Simulation summary

When BiSb5Te9 in P3m1 is calculated with rVV10 (remark: without LO-TO splitting), the top zone-centre optical mode is 156 1/cm.
We ran PET-OMat-S (machine-learned potential) on monoclinic CdBiP in No. 5 (remark: without LO-TO splitting) and found that its top zone-centre optical mode is 415 1/cm.
We ran PET-MAD-S 1.6 (machine-learned potential) on orthorhombic Pd2As in No. 36 (-3.6% isotropic strain within the (001) plane) and found that its strain energy per atom is 15.63 meV/atom and its average in-plane normal stress (+ tensile, − compressive) is -4.568 GPa.
When ScInS2 in R-3m is calculated with HSE, the computed smallest valence-to-conduction band gap at the same k-point is 2.202 eV.
When monoclinic ScTa5 in No. 8 (at 1 gigapascals) is calculated with HSE, the DOS near EF (about ±0.2 eV) is 0.689 states/eV per atom.
We ran GGA-PBEsol on trigonal PtTl2F6 in No. 164 (+1.5% [1-100] uniaxial strain) and found that its median optical excitation energy is 6.844 eV, its strain energy per atom is 0.289 meV/atom and its axial stress under uniaxial loading (tensile positive) is 0.434 GPa.
When rhombohedral BeHg2Zn2Se5 in No. 160 is calculated with r²SCAN, the orientationally averaged effective hole mass (harmonic average) is 0.190 m_e, the Voigt–Reuss–Hill shear modulus is 21.18 GPa, the isotropic Young's modulus in the Voigt–Reuss–Hill (VRH) scheme is 56.71 GPa, the elastic modulus C11 is 81.56 GPa and the elastic modulus C12 is 43.08 GPa.
When rhombohedral AgGaS2 in No. 166 ([11-20]–[1-100] shear strain: +2.25%) is calculated with HSE, the mean nearest-neighbor separation is 2.380 angstrom, the shortest S nearest-neighbour distance is 2.361 angstrom and the distance from sulfur to the furthest atom in its first coordination sphere is 2.470 angstrom.
We ran r²SCAN on tetragonal LaMnTiGe2 in No. 119 (remark: doubtful) and found that its min. optical phonon freq. at Γ (imag. as negative) is 112.0 1/cm.
When cubic Au2CoSn in No. 225 is calculated with HSEsol (remark: not the ground state), the computed VBM–CBM gap is 0.00 eV.
We ran GGA-PBEsol on trigonal Rb2AgCoCl6 in No. 164 and found that its min. optical phonon freq. at Γ (imag. as negative) is 45.55 1/cm.
When orthorhombic C10H4F2O2S in No. 62 (at 1.5 gigapascals) is calculated with r2SCAN+rVV10, the conduction-band effective mass is 2.17 m_e.
When triclinic AgInP2SeS5 in No. 1 is calculated with DFT-LDA (remark: doubtful: it includes the strain energy of another functional's geometry), the ΔHf is -0.38 eV per atom.
When perovskite SrVO3 (+0.5% [110] uniaxial strain) is calculated with GGA-PBEsol (remark: doubtful), the largest local spin magnetic moment μ_spin is 0.255 μ_B.
We ran r²SCAN on orthorhombic VCr5 in No. 65 (remark: doubtful: it includes the strain energy of another functional's geometry) and found that its ΔHf is 0.18 eV per atom.
We ran MS0 on CaIrO3-type Ga2O3 in Cmcm and found that its computed smallest valence-to-conduction band gap at the same k-point is 2.016 eV. In experiments on Ga2O3 (β, C2/m), the smallest direct gap is 4.9 eV (ARPES).